DFT results

At the PBE level, WMoGeSi3 (Pm) shows a D(E) averaged from about 0.4 eV below to about 0.4 eV above E_F of 0.154 states/eV per atom. According to rev-vdW-DF2, a 2D sheet of Ge2Bi3SbTe8 (Pm) (1 layer) has a VBM depth below vacuum of 5.31 eV.